DFT results

HSE06 run on β-Si₃N₄ in P6₃/m, complex of magnesium incorporated on the silicon sublattice and aluminum incorporated on the silicon sublattice (Mg_Si–Al_Si), charge 0, spin 1/2, about C1 symmetry, nucleus: Mg with 4 N at 1.91 to 2.05 Å, part of the defect, 2.05 Å from the atom with the most spin (remark: the isotropic part lacks core polarization) finished: principal ²⁵Mg hyperfine value (smallest in size) = 2.33 MHz, principal ²⁵Mg hyperfine value (middle in size) = 2.97 MHz, principal ²⁵Mg hyperfine value (largest in size) = 3.07 MHz
HSE06 run on rock-salt MgO, complex of scandium incorporated on the magnesium sublattice and fluorine incorporated on the oxygen sublattice (Sc_Mg–F_O), charge +1, spin 1/2, about C2v symmetry, nucleus: Mg with 6 O at 2.10 to 2.13 Å, 2.97 Å from the atom with the most spin, mean of 2 alike (remark: the isotropic part lacks core polarization) finished: principal ²⁵Mg hyperfine value (smallest in size) = 0.16 MHz, principal ²⁵Mg hyperfine value (middle in size) = 0.79 MHz, principal ²⁵Mg hyperfine value (largest in size) = 0.80 MHz
HSE06 run on 4H-SiC in P6₃mc, complex of vanadium incorporated on the silicon sublattice and magnesium incorporated on the silicon sublattice, 4H polytype, charge 0, spin 1/2, on the hexagonal site of Si and the quasi-cubic site of Si, about C1 symmetry, nucleus: Mg with 4 C at 2.06 to 2.16 Å, part of the defect, 2.16 Å from the atom with the most spin (remark: rough, as it's sensitive to the k-mesh; the isotropic part lacks core polarization) finished: principal ²⁵Mg hyperfine value (smallest in size) = 2.14 MHz, principal ²⁵Mg hyperfine value (middle in size) = 12.1 MHz, principal ²⁵Mg hyperfine value (largest in size) = 12.4 MHz
HSE06 run on cubic diamond (C), complex of magnesium on a lattice site and aluminum on a lattice site (Mg_C–Al_C), charge +1, spin 1, about C3v symmetry, nucleus: Mg with 6 C at 1.99 to 2.25 Å and 1 Al at 2.12 Å, part of the defect, 1.99 Å from the atom with the most spin (remark: the isotropic part lacks core polarization) finished: principal ²⁵Mg hyperfine value (smallest in size) = 12.7 MHz, principal ²⁵Mg hyperfine value (middle in size) = 12.7 MHz, principal ²⁵Mg hyperfine value (largest in size) = 18.0 MHz
HSE06 run on monoclinic HfO₂, complex of scandium incorporated on the hafnium sublattice and magnesium incorporated on the hafnium sublattice (Sc_Hf–Mg_Hf), charge 0, spin 1/2, about C1 symmetry, nucleus: Mg with 7 O at 2.00 to 2.44 Å, part of the defect, 2.44 Å from the atom with the most spin (remark: the isotropic part lacks core polarization) finished: principal ²⁵Mg hyperfine value (smallest in size) = 0.47 MHz, principal ²⁵Mg hyperfine value (middle in size) = 1.13 MHz, principal ²⁵Mg hyperfine value (largest in size) = 1.30 MHz